Simulation summary

According to transition-state theory on r²SCAN+rVV10, the reaction O-H* + GeCl4 + pyridine → O-GeCl3* + pyridine·HCl (first ligand exchange) on α-cristobalite SiO2(101) at a hydroxyl coverage of 4.9 nm⁻² (one OH per silanol Si) (1.63 nm² supercell) (remark: this method missed its lab check on barriers; the products lie above the transition state) has a log10 of the rate constant of crossing the barrier in s⁻¹ (from the adsorbed state, 100 °C) of 5.2, a log10 of the rate constant of crossing the barrier in s⁻¹ (from the adsorbed state, 200 °C) of 6.5, a log10 of the rate constant of crossing the barrier in s⁻¹ (from the adsorbed state, 300 °C) of 7.4 and a log10 of the rate constant of crossing the barrier in s⁻¹ (from the adsorbed state, 400 °C) of 8.0.

According to HSE06, the Nb-vacancy pair (NbHf–VO) in monoclinic HfO2 (charge -1, spin 1, on the O site with 4 Hf at a mean 2.20 Å, about C1 symmetry, nucleus: Nb with 6 O at 2.12 to 2.26 Å, part of the defect and with the most spin) (remark: transition-metal guests' couplings missed their lab check; the orbital term is left out, and may be large) has an axial ⁹³Nb hyperfine coupling b (A∥ = a + 2b) of 24.4 MHz.

At the PBEsol level, the band of the O-H stretch of OH bonded to two Al (the lower in wavenumber of 2 such; one mode per cell) at the reacting site before the step O-H* + Ru(EtCp)2 → O-Ru(EtCp)* + EtCpH on hydroxylated α-Al2O3(0001) surface with 15.3 bridging OH groups per nm² (cell area 1.4 nm²) (remark: not checked against measurements; rough, from few k-points) shows an infrared intensity (per cell, summed over both in-plane directions) of 27 km/mol.